cubic TiAuGa in F$\bar{4}$3m, #216, (001) biaxial strain, ε = -2.4%
functional: PBEsol on HSE06 bands + spin-orbit coupling
isotropically averaged electron mobility μ$_{e}$ at 300 K: 246.2 cm² V⁻¹ s⁻¹
mean mobility of electrons parallel to the strained plane at T = 300 K: 237.7 cm² V⁻¹ s⁻¹
out-of-plane component of the electron mobility μ$_{n}$ under in-plane strain (300 K): 263.4 cm² V⁻¹ s⁻¹
μ$_{h}$ (300 K, directional average): 80.97 cm² V⁻¹ s⁻¹
μ$_{h}$ (strain-plane average, 300 K): 91.87 cm² V⁻¹ s⁻¹
μ$_{h}$ (300 K, perpendicular to the strained plane): 59.16 cm² V⁻¹ s⁻¹